DFT results

We ran GGA-PBEsol on Sr2ZrO2S2 (I4/mmm) and found that its hole effective mass m<sub>h</sub>* harmonically averaged over directions is 0.484 mₑ, its G<sub>H</sub> is 55.66 GPa, its aggregate Young's modulus Y (VRH) is 138.4 GPa, its second-order elastic constant C<sub>11</sub> is 221.4 GPa and its second-order elastic constant C<sub>12</sub> is 76.54 GPa.
We ran r²SCAN on HfAlNbN3 (P-3m1) (P-3m1 order with 33% unlike pairs) and found that its ρ is 9.124 g/cm3, its mean NN distance is 2.129 Å, its lattice parameter a is 3.037 Å and its unit-cell parameter c is 15.51 Å.
We ran LDA on NiCo<sub>4</sub>Rh (P3m1) and found that its ΔH<sub>f</sub> is 0.07 eV/atom.
When TaCoNiGa (F-43m) (on the lattice of TaCoNiAl) is calculated with HSE12s, the computed E<sub>g</sub> is 0.00 eV.